Calculated properties

When the gas-phase reaction CH3NC(CH3)NCH2 → CH3NCCH2 + CH2NH is calculated with ωB97M-V//PBE0-D3(BJ) (remark: this method missed its lab check on main-group barriers), the single-step activation enthalpy at 298 K is 311.4 kJ/mol.